{"formula": "RbLiSnCl6", "sg": "P312", "case": "(11-20) surface, 9.7 Å film", "xc": "PBEsol+D3(BJ)", "remark": "doubtful: it includes the strain energy of another functional's geometry", "E_surf [J m⁻²]": 0.48}
{"formula": "WMoGe4", "sg": "Cmmm", "case": "(010) surface, 12.3 Å film", "xc": "HSE06", "remark": "doubtful: it includes the strain energy of another functional's geometry", "E_surf [J m⁻²]": 1.84}
{"formula": "CoRu₄Hf₅", "sg": "P4/mmm, tetragonal", "case": "(101) slab, t_film = 6.3 Å", "xc": "PET-OMat-S (machine-learned potential)", "E_surf [J m⁻²]": 2.41}
{"formula": "Co3PtNi3", "sg": "P63/m", "case": "(10-10) surface, 11.5 Å film", "xc": "EAM (force field)", "E_surf [J m⁻²]": 2.24}
{"formula": "Al₃Ir₂La", "sg": "Cmcm, orthorhombic", "case": "(110) slab, t_film = 18.5 Å", "xc": "N12", "remark": "doubtful: it includes the strain energy of another functional's geometry", "E_surf [J m⁻²]": 1.90}
{"formula": "W₅Ta", "sg": "C2/m, monoclinic", "case": "(100) slab, t_film = 19.0 Å", "xc": "r2SCAN", "E_surf [J m⁻²]": 4.32}
{"formula": "Bi₂CaO₄", "sg": "Fdd2, orthorhombic", "case": "(110) slab, t_film = 8.2 Å", "xc": "HSE06", "remark": "doubtful: it includes the strain energy of another functional's geometry", "E_surf [J m⁻²]": 0.08}
{"formula": "CaPd2InGa", "sg": "P4/nmm", "case": "(100) surface, 4.3 Å film", "xc": "MS-B86bl", "remark": "doubtful: it includes the strain energy of another functional's geometry", "E_surf [J m⁻²]": 0.90}